{"compound": "reaction Ru(chd)* → Ru(cyclo[CH2CHCHCHCHCH])* + H* on Ru(10-11)", "system": "chd: 1,3-cyclohexadiene", "method": "rev-vdW-DF2", "remark": "this method missed its lab check; the barrier may be too low, as DFT didn't follow the whole path", "activation barrier relative to the adsorbed reactant [eV]": 0.57}